First-principles data

compound & space group & case & theory & remark & result & observed \\
\hline
rhombohedral CHf2Sn & R-3m & - & HSE & - & ΔHf -0.8 eV atom⁻¹ & - \\
alpha-PtTi & - & [100]–[010] shear strain: +3.38% & PBEsol+DMFT & - & highest long-lived on-site d-electron moment in the paramagnetic (PM) phase 0.213 Bohr magnetons; max. d-shell μ_inst 1.615 Bohr magnetons; QP mass enhancement 1.207 & - \\
Fe6GaGe & P4/mmm & - & HISS & - & calculated energy gap 0.0 eV & - \\
cubic H6NaRuY & F-43m & - & MACE-MPA-0 (machine-learned potential) & - & polycrystalline longitudinal sound velocity 5.959 km/s; S-wave velocity of the polycrystalline material 3.486 km/s; θD^el 541.6 K & - \\
tetragonal Ba2NPSr & P4/mmm & - & GGA-PBEsol & - & bulk modulus K 46 GPa & - \\
trigonal In3N6Sc2Y & P3m1 & - & r²SCAN & without LO-TO splitting & highest optical phonon frequency at Γ 622 cm-1 & - \\
tetragonal Cl2FPb & I4/mmm & - & HSE & - & calculated energy gap 1.6 eV & - \\
tetragonal ordered Mo0.5W0.5Se3 & P4/n & - & r²SCAN & - & harmonic average of the effective mass of holes over crystal directions 2.289 m0 & - \\
Lu2HfIr3Co3In3 & Imm2 & - & HSE & not the ground state & calculated energy gap 0.0 eV & - \\
Ag6As2O6SeS & R3 & - & HSE & - & calculated energy gap 1.5 eV & - \\
rhombohedral GaLaPd2 & R-3m & using the LaPd2Sn cell parameters & GGA-PBEsol & - & basal-plane resistivity due to electron-phonon scattering at 300 K 19.16 micro-ohm cm; ρph(300 K) along c 63.36 micro-ohm cm; electron-phonon coupling strength λ 0.558; conduction-electron mean free path at 300 K 5.192 nm & - \\
rhombohedral Lu4S & R-3m & - & MS1 & - & ΔHf -0.7 eV atom⁻¹ & - \\
tetragonal rhodium aluminide & P4/mmm & - & LAK & - & DOS near EF (about ±0.2 eV) 0.251 states/eV per atom; average Fermi velocity 5.565 10⁵ m/s; intraband plasma frequency ωp (isotropic average) 4.801 eV; Drude plasma frequency for light polarized in the basal plane 4.805 eV; Drude ħω_p (c-axis component) 4.792 eV; ⟨ρλ⟩ (orientational average) 18.14 10⁻¹⁶ Ω m² & - \\
orthorhombic Ag4Al3 & Immm & -2% (001) biaxial strain & EAM (force field) & doubtful: it relaxed to a cell whose proportions differ from the given one's by over 8%; without LO-TO splitting & highest optical phonon frequency at Γ 271 cm-1 & - \\
Sr2Sb2O2S3 & C2/m & -1.2% biaxial strain in the (001) plane & GGA-PBEsol & doubtful & ε(0) 93 & - \\
tetragonal AuNiTi2 & P4mm & - & LDA & - & bulk modulus K 186 GPa & - \\
monoclinic Ce3LiNa2S6 & C2/m & - & r²SCAN & - & largest single-site spin moment (m_max) 0.991 Bohr magnetons; formation energy referenced to the R-3m phases of NaCeS2 and LiCeS2 5.905 meV/atom & - \\
BeZnSe2 & P-4m2 & - & WC & - & calculated Eg^dir 2.239 eV & - \\
monoclinic Fe10MnV & C2/m & - & MS-PBEl & doubtful: it includes the strain energy of another functional's geometry & ΔHf 0.0 eV atom⁻¹ & - \\
monoclinic ordered Mg0.25Cd0.25Hg0.25Zn0.25Se & Pm & - & GGA-PBEsol & - & volume 26 Å³/atom & - \\
β-NaFeO2-type magnesium silicon nitride & - & (001) biaxial strain, ε∥ = +1.6%, ε⊥ = 0 & r²SCAN & - & ⟨dNN⟩ 1.838 angstrom; d_min(Si–first shell) 1.743 angstrom; first-shell Si bond distance (max.) 1.778 angstrom & - \\
tetragonal Au2CoS4Sn & I-42m & - & GGA-PBEsol & - & lowest q = 0 optical phonon frequency ν_opt (minus sign if imaginary) 32.71 cm-1 & - \\
tetragonal Ag2GeHgS4 & I-42m & - & MS2 & - & ΔHf -0.2 eV atom⁻¹ & - \\
A15 IrMo3 & - & - & TPSS & - & DOS near EF (about ±0.2 eV) 1.206 states/eV per atom & - \\
cubic IK2O6Y & Fm-3m & +2% (001) biaxial strain & GGA-PBEsol & - & volume 14 Å³/atom & - \\
NiAs-type barium oxide & P6_3/mmc & +1% (10-10) biaxial strain & WC & - & calculated energy gap 2.4 eV & unstrained BaO (Fm-3m): band gap = 4.2 eV (single crystal) \\
trigonal I2Mg2Se & P-3m1 & - & LDA & - & ΔHf -1.5 eV atom⁻¹ & - \\
α-IrV & Cmmm & -1% axial strain in the [100] direction & HSE & without LO-TO splitting & highest optical phonon frequency at Γ 400 cm-1 & - \\
rhombohedral AgScSe2 & R-3m & - & HSE & - & ΔHf -1.3 eV atom⁻¹ & - \\
trigonal Se & P3121 & at 2 GPa & HSE06+D3(BJ) & - & calculated energy gap 1.2 eV & Se (hexagonal, P3121) at ambient pressure: band gap = 1.74 eV (300 K) \\
monoclinic Cu2S2SiTe2Zn & C2 & -1.5% (001) biaxial strain & SCAN+rVV10 & - & volume 21 Å³/atom & - \\
trigonal AsBaBiO6 & P312 & - & MACE-MPA-0 (machine-learned potential) & without LO-TO splitting & highest optical phonon frequency at Γ 598 cm-1 & - \\